We ran DFT (r2SCAN) on a C dangling bond with three Si neighbors and an added H atom near the polar 4H-SiC/SiO₂ interface in model 2 (0.9 Å into the 4H-SiC from interface 2, the C face, (000-1), of 4H-SiC against SiO2) (remark: one site in one model; a lower structure may be missing; the same calculation in HSE06 missed its lab check) and found that its binding energy with respect to atomic H (positive = exothermic binding), q = 0 → 0 is 4.48 eV, its BE vs. free H atom (EF at 4H-SiC VB edge, positive = bound) is 4.48 eV, its energy gain on capture of a neutral H atom from vacuum (Fermi level at the centre of the 4H-SiC gap, positive if exothermic) is 4.48 eV and its H binding energy relative to the gas-phase atom (positive when bound, electron chemical potential at the 4H-SiC CBM) is 3.26 eV.